As$_{N}$-F$_{N}$ in GaN (gallium nitride) (charge +1, spin 1/2, about C1 symmetry, nucleus: Ga with 3 N at 1.93 to 1.94 Å and 1 As at 2.31 Å, 3.69 Å from the atom with the most spin) was studied in PBEsol on HSE06 geometries (remark: this charge is never the stable one), where its quadrupole coupling eQVzz/h of ⁶⁹Ga equals 8.16 MHz and its net spin on the atom (in its Voronoi cell) equals 0.011 electrons.